Computed values

RbSnBi [P63mc, No. 186], Ga_Sn defect, 1/8 substitution by HSE (remark: doubtful: it includes the strain energy of another functional's geometry) -> energy of substitution 0.50 eV
ZrCuGa [Pnma, No. 62], Li_Cu defect, 1/8 substitution by SevenNet-0 (machine-learned potential) -> energy of substitution 0.53 eV